DFT results

## ZnSO4·H2O [C2/c, #15]
r2SCAN results
number of electrons in occupied 3d states per Zn atom: 10
VBM-referenced center of mass of the occupied Zn 3d partial DOS: -3.93 eV
number of electrons in occupied 1s states per H atom: 0.4
VBM-referenced center of mass of the occupied H 1s partial DOS: -7.66 eV
number of electrons in occupied 3p states per S atom: 1.2
VBM-referenced center of mass of the occupied S 3p partial DOS: -6.29 eV

## intermetallic Mn2FeRh [I-4m2, #119]
r2SCAN results
number of electrons in occupied 3d states per Mn atom: 5.6
Mn 3d-band center vs. E_F (occupied states): -3.16 eV
number of electrons in occupied 3d states per Fe atom: 6.6
Fe 3d-band center vs. E_F (occupied states): -3.12 eV
number of electrons in occupied 4d states per Rh atom: 8.5
Rh 4d-band center vs. E_F (occupied states): -2.87 eV

## ordered Sr0.75Ca0.25Zn2 [R3m, #160]
r2SCAN results
number of electrons in occupied 3d states per Zn atom: 10
Zn 3d-band center vs. E_F (occupied states): -7.22 eV

## intermetallic Au5Sn [P-1, #2]
r2SCAN results
number of electrons in occupied 5d states per Au atom: 9.7
Au 5d-band center vs. E_F (occupied states): -4.53 eV
number of electrons in occupied 5s states per Sn atom: 1.7
Sn 5s-band center vs. E_F (occupied states): -7.38 eV
number of electrons in occupied 5p states per Sn atom: 2.8
Sn 5p-band center vs. E_F (occupied states): -4.37 eV

## zirconium silver antimonide (Zr6AgSb2) [P-62m, #189]
r2SCAN results
number of electrons in occupied 5p states per Sb atom: 3.6
Sb 5p-band center vs. E_F (occupied states): -3.59 eV

## intermetallic Ti3Pd4Au2 [P-1, #2]
r2SCAN results
number of electrons in occupied 3d states per Ti atom: 2.8
Ti 3d-band center vs. E_F (occupied states): -2.20 eV
number of electrons in occupied 4d states per Pd atom: 9.3
Pd 4d-band center vs. E_F (occupied states): -3.53 eV
number of electrons in occupied 5d states per Au atom: 9.6
Au 5d-band center vs. E_F (occupied states): -5.39 eV

## Y4SiSeS2 [P2/m, #10]
r2SCAN results
number of electrons in occupied 4d states per Y atom: 2.1
number of electrons in occupied 3p states per Si atom: 3.2
Si 3p-band center vs. E_F (occupied states): -2.07 eV
number of electrons in occupied 4p states per Se atom: 4.6
Se 4p-band center vs. E_F (occupied states): -4.85 eV
number of electrons in occupied 3p states per S atom: 4.7

## intermetallic Ca2Pd3Sn2 [C2/m, #12]
r2SCAN results
number of electrons in occupied 4d states per Pd atom: 9.5
Pd 4d-band center vs. E_F (occupied states): -3.04 eV
number of electrons in occupied 5s states per Sn atom: 1.6
Sn 5s-band center vs. E_F (occupied states): -7.46 eV
number of electrons in occupied 5p states per Sn atom: 3.1
Sn 5p-band center vs. E_F (occupied states): -2.69 eV

## scandium silver carbide (Sc2Ag2C) [R-3m, #166]
r2SCAN results
number of electrons in occupied 3d states per Sc atom: 1.8
number of electrons in occupied 4d states per Ag atom: 9.8
Ag 4d-band center vs. E_F (occupied states): -4.73 eV
number of electrons in occupied 2p states per C atom: 3.5
C 2p-band center vs. E_F (occupied states): -2.48 eV

## Y4N3S [P63/mmc, #194]
r2SCAN results
number of electrons in occupied 4d states per Y atom: 1.6
Y 4d-band center vs. E_F (occupied states): -3.76 eV
number of electrons in occupied 2p states per N atom: 4.2
N 2p-band center vs. E_F (occupied states): -3.74 eV
number of electrons in occupied 3p states per S atom: 4.7
S 3p-band center vs. E_F (occupied states): -4.86 eV

## intermetallic Mg5AgSn4 [P4/mmm, #123]
r2SCAN results
number of electrons in occupied 4d states per Ag atom: 9.9
Ag 4d-band center vs. E_F (occupied states): -5.40 eV
number of electrons in occupied 5s states per Sn atom: 1.8
Sn 5s-band center vs. E_F (occupied states): -7.20 eV
number of electrons in occupied 5p states per Sn atom: 3.3
Sn 5p-band center vs. E_F (occupied states): -3.10 eV

## Zr2Nb4Al3C3 [C2/c]
r2SCAN results
number of electrons in occupied 4d states per Zr atom: 2.9
Zr 4d-band center vs. E_F (occupied states): -2.57 eV
number of electrons in occupied 4d states per Nb atom: 4.1
Nb 4d-band center vs. E_F (occupied states): -3.08 eV
number of electrons in occupied 3p states per Al atom: 2.3
Al 3p-band center vs. E_F (occupied states): -3.02 eV